First-principles data

InB4Sb5 [Cm] by PBEsol => density of states within about 0.4 eV of the Fermi level 0.147 states/eV per atom
HfTi2MoN4 [P-3m1] by rev-vdW-DF2 => density of states within about 0.4 eV of the Fermi level 0.477 states/eV per atom